Computed values

According to ωB97M-V//ωB97X-D3(BJ), the gas-phase dissociation In(OAc)2⁺ → In(OAc)⁺ + OAc (remark: not checked against measurements) has a dissociation energy at 0 K of 4.09 eV.

According to ωB97M-V/SMD//B3LYP-D4, Si–O bond cleavage in Si(OH)3-OPO(OH)2 (a cluster model of phosphosilicate glass) by OH⁻ in aqueous solution (associative pathway, 3 additional explicit waters, etchant concentration 1 mol/L) (remark: this method missed its lab check; the change with temperature is unreliable) has a Gibbs energy barrier at 80 °C (largest rise from the reactants or any minimum reached first) of 50.7 kJ/mol and a log10 of the Eyring rate per bond in s⁻¹ (80 °C, 1 mol/L of etchant) of 5.4.

At the scalar-relativistic Hartree-Fock level, an isolated system of one neutral neon atom and one neutral krypton atom (lowest electronic state found, classical scattering, repulsive part of the potential, vs. center-of-mass energy) (remark: the same calculation in r2SCAN missed its lab check on noble gases' repulsion below 80 eV) shows a momentum-transfer cross section (at 100 eV) of 3.08 Å², a momentum-transfer cross section (at 300 eV) of 1.75 Å², a momentum-transfer cross section (at 1000 eV) of 0.854 Å² and a momentum-transfer cross section (at 3000 eV) of 0.383 Å².

At the B2GP-PLYP-D3(BJ)//ωB97X-D3(BJ) level, the gas-phase dissociative ionization e⁻ + ZrCl(NMe2) → Zr(NMe2)⁺ (rearranged) + Cl + 2 e⁻ (remark: not checked against measurements; a ground state's spin is unsure) shows a thermochemical threshold energy at 0 K of 10.92 eV.